Formula, Space group, Method, Result
Cu₂CdSiTeS₃, Cm, r2SCAN+rVV10, calculated density 4.90 g/cm3; energy relative to competing phases 52 meV per atom; energy of cohesion 3.76 eV per atom
barium indium nitride (Ba₃InN), P4/mbm, DFT-r2SCAN, calculated density 5.12 g/cm3; energy relative to competing phases 84 meV per atom; energy of cohesion 3.18 eV per atom; total density of states (TDOS) at EF 0.49 per eV per atom
Ni₃Mo₂O₈(TeO₃), C2/m, r2SCAN+U, calculated density 5.40 g/cm3; energy relative to competing phases -4 meV per atom
V₂Te₂O₉, Fdd2, DFT-r2SCAN, calculated density 4.80 g/cm3; energy relative to competing phases -2 meV per atom; energy of cohesion 4.86 eV per atom
La₆SbBr₈, R3̄, r2SCAN+rVV10, calculated density 5.42 g/cm3; energy relative to competing phases 59 meV per atom; energy of cohesion 4.48 eV per atom; total density of states (TDOS) at EF 0.47 per eV per atom
hafnium lead silicide (Hf₆Pb₂Si), P6̄2m, DFT-r2SCAN, calculated density 13.01 g/cm3; energy relative to competing phases -44 meV per atom; energy of cohesion 5.78 eV per atom; total density of states (TDOS) at EF 0.37 per eV per atom
Sr₂₄Hf₆O₃₅Te, P1, DFT-r2SCAN, calculated density 5.98 g/cm3; energy relative to competing phases 121 meV per atom; energy of cohesion 5.91 eV per atom
ScHf5N4, C2/m, r2SCAN+rVV10, calculated density 12.00 g/cm3; energy relative to competing phases 78 meV per atom; energy of cohesion 7.34 eV per atom; total density of states (TDOS) at EF 0.33 per eV per atom